compound; space group; system; method; remark; energy of substitution [eV]
CdP₂; Pna2₁, no. 33; Br(P) (site 2 of 2), 1-in-16 replacement; TM; doubtful: it includes the strain energy of another functional's geometry; 0.06
Cu₄MnTe₄; I-42m, no. 121; Fe(Mn), 1-in-4 replacement; PET-OMat-S (machine-learned potential); -; 0.71
SnGeSi₃; R-3m, no. 166; Mg(Sn), 1-in-6 replacement; PBEsol; doubtful: it relaxed to a cell whose proportions differ from the given one's by over 8%; 1.17
YbAgBi; P6₃mc, no. 186; In(Bi), 1-in-12 replacement; r2SCAN; -; 0.15
AgNiTe₂; R-3m, no. 166; Pb(Ag), 1-in-7 replacement; HSE06; doubtful; 0.10
InGaAlSb3; P3m1; Pb substituting for In (site 1 of 2), 1 in 6; optB88-vdW; doubtful: it includes the strain energy of another functional's geometry; 0.80
HgAsP; R3m, no. 160; Sb(P), 1-in-16 replacement; PBEsol; doubtful; -0.03
VMo₄GeSi₂; C2/c, no. 15; Zn(Ge), 1-in-4 replacement; r2SCAN; -; -0.08
Cu3Au-type Mn₃Ge; -; Co(Mn), 1-in-24 replacement; SevenNet-l3i5 (machine-learned potential); -; 0.05
Cd₃HgSe₂Te₂; Amm2, no. 38; Sb(Te), 1-in-8 replacement; r2SCAN; -; 1.58
InCu₃Ga₄O₈; Pmm2, no. 25; Si(Ga) (site 1 of 2), 1-in-8 replacement; vdW-DF2; -; -0.99
scheelite-type CaMoO₄; I4₁/a, no. 88; Ge(O), 1-in-16 replacement; HSE06; -; 7.05